Simulation summary

compound	symmetry	case	functional	remark	result
Ca₂MnNi₃As₄	C222	phosphorus atom occupying an arsenic lattice site (PAs) (site 1 of 3), 1 in 12	DFT-LDA	-	density of states within about 0.4 eV of the Fermi level 0.490 states/eV per atom; spin polarisation near the Fermi level 4.99 %; net spin moment of the cell 10.47 μB; largest spin moment on one atom 3.527 μB
Ta₃S₂	I4/mmm	-	DFT-LDA	doubtful	density of states within about 0.4 eV of the Fermi level 0.565 states/eV per atom
1T-titanium diselenide	-	gold atom occupying a titanium lattice site (AuTi), 1 in 9	HSE06+D3(BJ)	-	density of states within about 0.4 eV of the Fermi level 0.213 states/eV per atom
ZrRuSb	F-43m	Pb substituting for Sb, 25% Pb	WC	-	density of states within about 0.4 eV of the Fermi level 1.138 states/eV per atom
V₄N	Pm3̄m	-	MS-PBEl	-	density of states within about 0.4 eV of the Fermi level 1.088 states/eV per atom
Hf₂Ta₂GaSi	C2	-	N12	-	density of states within about 0.4 eV of the Fermi level 0.475 states/eV per atom; energy of mixing from HfTaGa and HfTaSi in the Ima2 structure -6.168 meV/atom
URuGa₅	P4/mmm	neutral ruthenium-site vacancy (VRu), 28-atom cell	GGA-PBEsol	-	density of states within about 0.4 eV of the Fermi level 0.889 states/eV per atom; net spin moment of the cell 0.000 μB; largest spin moment on one atom 1.709 μB
pyrite-type palladium disulfide	-	-	TPSS	-	density of states within about 0.4 eV of the Fermi level 0.594 states/eV per atom
CaTiIr₂Ge	I4̄m2	neutral titanium-site vacancy (VTi), 25-atom cell	DFT-LDA	-	density of states within about 0.4 eV of the Fermi level 0.627 states/eV per atom
Mg3Cu8In	Cm	-	HSE06 hybrid DFT	-	density of states within about 0.4 eV of the Fermi level 0.329 states/eV per atom
La₂VIr₄Si₃	P4̄m2	germanium atom occupying a silicon lattice site (Ge_Si) (5-fold site), 1 in 9	HSE06 hybrid DFT	-	density of states within about 0.4 eV of the Fermi level 0.402 states/eV per atom; spin polarisation near the Fermi level -6.60 %; largest spin moment on one atom 1.514 μB
ZrVAg	P4/nmm	niobium atom occupying a vanadium lattice site (Nb_V), 1 in 8	r2SCAN meta-GGA	-	density of states within about 0.4 eV of the Fermi level 0.862 states/eV per atom
Y2CoPtC	P4/mmm	Cu substituting for Co, 1 in 6	HSE06 hybrid DFT	-	density of states within about 0.4 eV of the Fermi level 0.369 states/eV per atom
Zr₅Te₄	I4/m	iron atom occupying a zirconium lattice site (FeZr) (12-fold site), 1 in 15	r2SCAN meta-GGA	-	density of states within about 0.4 eV of the Fermi level 0.564 states/eV per atom; spin polarisation near the Fermi level -2.21 %; net spin moment of the cell 2.027 μB; largest spin moment on one atom 2.807 μB
La₅Si₂Te	Fmmm	-	HSE06 hybrid DFT	-	density of states within about 0.4 eV of the Fermi level 0.991 states/eV per atom
W₃Si₅C₈	Pm	boron atom occupying a carbon lattice site (BC) (site 7 of 8), 1 in 16	BEEF-vdW	-	density of states within about 0.4 eV of the Fermi level 0.389 states/eV per atom